r2SCAN+rVV10 run on single Mo adatom on Mo(110) under 1.5% biaxial compressive strain finished: minimum adatom–Mo distance in the ground-state adsorption geometry = 2.40 Å, zad − z_top(clean) at the lowest-energy site = 1.84 Å, atoms-in-molecules (AIM) charge at the lowest-energy site = -0.09 e, unsigned Hirshfeld spin moment of the adatom in its ground-state adsorption site = 0.00 Bohr magnetons